Compound; Symmetry; Method; Result
GaCuCl4; P-42c, tetragonal; PBE; "density 2.78 g/cm³; energy above competing phases -26 meV/atom; cohesive energy 2.92 eV/atom"
CuGdEuTe3; Cmcm, orthorhombic; PBE; "density 7.02 g/cm³; energy above competing phases -17 meV/atom; cohesive energy 3.93 eV/atom"
MnCoF4; Cmmm, orthorhombic; r²SCAN+U; "density 4.22 g/cm³; energy above competing phases 2 meV/atom"
vacancy-ordered double perovskite Cs2TeBr6; Fm-3m; PBE; "density 3.98 g/cm³; energy above competing phases -92 meV/atom; cohesive energy 2.46 eV/atom"
TaTi2C2; Fddd, orthorhombic; r2SCAN; "density 8.10 g/cm³; cohesive energy 7.38 eV/atom; states at Fermi level 0.294 per eV per atom"
spinel MgLu2Se4; -; r²SCAN+rVV10; "density 6.18 g/cm³; energy above competing phases -2 meV/atom; cohesive energy 5.03 eV/atom"
V2Ta; P63/mmc, hexagonal; r2SCAN; "density 10.50 g/cm³; energy above competing phases -70 meV/atom; cohesive energy 5.90 eV/atom; states at Fermi level 0.75 per eV per atom"
V3NaC2O2; P63/mmc, hexagonal; r2SCAN; "density 5.04 g/cm³; energy above competing phases 86 meV/atom; cohesive energy 5.91 eV/atom; states at Fermi level 0.33 per eV per atom"